[r²SCAN+rVV10] a single Cu adatom on two layers of pseudomorphic Zn on Cu(111) (remark: this method missed its lab check on metal adatoms; the adatom is metastable, as it's lower once it enters or rearranges the surface; the added element's arrangement is assumed): adsorption energy from the free atom (negative if bound) = -2.462 eV